Simulation summary

WC predicts that LaY5AsP5 [P1] (remark: doubtful: it includes the strain energy of another functional's geometry) has a formation energy from the elements of -1.67 eV/atom. PBEsol gives Na substituting for Ag in Ti2Ag [I4/mmm] (1 in 9) a DOS near E_F (about ±0.4 eV) of 0.850 states/eV per atom. HSE06+D3(BJ) predicts that an atomically thin sheet of monoclinic Nb2TiSnS8 [Cm] (2-layer-thick film) has a calculated band-gap energy of 0.00 eV. rMS-RPBEl predicts that the (001) surface plane of triclinic copper(II) tantalate [P-1] (slab thickness = 5.9 Å) (remark: not the ground state) has an electron affinity of 3.43 eV. LDA predicts that a neutral vacant zirconium site (VZr) (14-fold site) in trigonal Bi2FeZr6 [P31m] (27-atom simulation cell) has a DOS near E_F (about ±0.4 eV) of 0.973 states/eV per atom. BEEF-vdW predicts that orthorhombic CuPdLaCa [Amm2] has a DOS near E_F (about ±0.4 eV) of 0.713 states/eV per atom. PBEsol predicts that a neutral Pt vacancy (site 2 of 3) in Co3Pt5 [Cmmm] (32-atom cell, Co-rich) has an E_form of 1.90 eV. r2SCAN gives the (001) surface plane of monoclinic Mg2GeSi2O8 [C2/m] (slab thickness = 22.9 Å) a surface energy of 1.73 J m-2. PET-OMat-S (machine-learned potential) predicts that a neutral La-on-Ru antisite in LaNiRuGe2 [I-4m2] (25-atom cell, from the pure elements) has an E_form of 1.95 eV. HSE06 predicts that the (11-20) surface of Pb2CdSTe2 [P-3m1] (6.5 Å film) has an electron affinity of 3.86 eV. HSE06 gives a selenium-on-oxygen substitution (SeO) in trigonal Ru2SrO6 [P-31m] (site fraction 1/18) (remark: doubtful: it includes the strain energy of another functional's geometry) a substitutional energy of 2.89 eV. PET-OMat-S (machine-learned potential) gives a neutral vacant boron site (VB) (site 3 of 5) in monoclinic InB5N4As2 [Cm] (vs. pure elements, 36 atoms/cell) an E_form of -1.35 eV.